[the RPA on a second structure type (on r2SCAN's orbitals)] wurtzite GaP: relative energy ΔE of the NaCl-type structure (RPA) = 484 meV/atom
[the RPA on a second structure type (on r2SCAN's orbitals)] β-MnS (F-43m): relative energy ΔE of the NaCl-type structure (RPA) = -19 meV/atom
[the RPA on a second structure type (on r2SCAN's orbitals)] zinc-blende MgSe (F-43m): relative energy ΔE of the NaCl-type structure (RPA) = -10 meV/atom